We ran r2SCAN on orthorhombic ZrTiAl [Cmcm] and found that its formation enthalpy is -0.35 eV atom⁻¹. We ran r2SCAN+rVV10 on monoclinic Mg4SiTe6 [Cc] and found that its formation enthalpy is -0.75 eV atom⁻¹. We ran r2SCAN on orthorhombic Y3Ni2Al9 [Immm] and found that its formation enthalpy is -0.55 eV atom⁻¹. When tetragonal Ra3OsO7 [P4/mbm] is calculated with r2SCAN, the formation enthalpy is -2.15 eV atom⁻¹. When monoclinic C14H19N3 [P21] is calculated with r2SCAN+rVV10, the formation enthalpy is -0.05 eV atom⁻¹. We ran r2SCAN on hexagonal TiPtAl [P63/mmc] and found that its formation enthalpy is -0.96 eV atom⁻¹. We ran r2SCAN+rVV10 on BaGeAs [P-6m2] and found that its formation enthalpy is -0.76 eV atom⁻¹. When monoclinic Sr4PbCeO8 [P2/m] is calculated with r2SCAN, the formation enthalpy is -2.80 eV atom⁻¹. We ran r2SCAN+U on triclinic Ca2CoIrO6 [P-1] and found that its formation enthalpy is -2.02 eV atom⁻¹. We ran r2SCAN+rVV10 on monoclinic RbTaSBr4 [C2] and found that its formation enthalpy is -1.34 eV atom⁻¹. When monoclinic Cs2Na2CeS4 [C2/m] is calculated with r2SCAN+rVV10, the formation enthalpy is -1.61 eV atom⁻¹. We ran r2SCAN+rVV10 on orthorhombic Rb3TlAs2 [Ibam] and found that its formation enthalpy is -0.45 eV atom⁻¹. When orthorhombic Sc3RuPd2Ge3 [Amm2] is calculated with r2SCAN, the formation enthalpy is -0.92 eV atom⁻¹. When monoclinic MnNb2O6 [C2/m] is calculated with r2SCAN+U, the formation enthalpy is -2.82 eV atom⁻¹. We ran r2SCAN+rVV10 on triclinic C4H5IN4O2 [P-1] and found that its formation enthalpy is 0.01 eV atom⁻¹. When triclinic C14H10N4 [P-1] is calculated with r2SCAN+rVV10, the formation enthalpy is 0.11 eV atom⁻¹. When BaAg2F4 [I41/a] is calculated with r2SCAN, the formation enthalpy is -2.41 eV atom⁻¹. We ran r2SCAN on rhombohedral Ca2Pt3In [R-3m] and found that its formation enthalpy is -0.95 eV atom⁻¹. When Mn2GeO4 [Imma] is calculated with r2SCAN+U, the formation enthalpy is -2.01 eV atom⁻¹. When cubic Sr2MnSnO6 [Fm-3m] is calculated with r2SCAN+U, the formation enthalpy is -2.52 eV atom⁻¹. When IrAl6 [Cmcm] is calculated with r2SCAN, the formation enthalpy is -0.37 eV atom⁻¹. When SrTeSe2 [Pm] is calculated with r2SCAN+rVV10, the formation enthalpy is -1.16 eV atom⁻¹. We ran r2SCAN+U on K2FePu3O12 [C2/m] and found that its formation enthalpy is -2.34 eV atom⁻¹. We ran r2SCAN on monoclinic KTeOF3 [P21] and found that its formation enthalpy is -2.21 eV atom⁻¹.